Calculated properties

compound; theory; remark; reaction threshold energy from thermochemistry at 0 K [eV]
gas-phase dissociative ionization e⁻ + TiCl2(NEt2) → TiCl(NEt2)⁺ + Cl + 2 e⁻; B2GP-PLYP-D3(BJ)//ωB97X-D3(BJ); not checked against measurements; 11.06
gas-phase CoO(OH)⁺ production via e⁻ + CoO(OH)2 → CoO(OH)⁺ + OH + 2e⁻; CCSD(T)//ωB97X-D3(BJ); "not checked against measurements; some of this molecule's thresholds have a large triples correction; a ground state's spin is unsure"; 13.10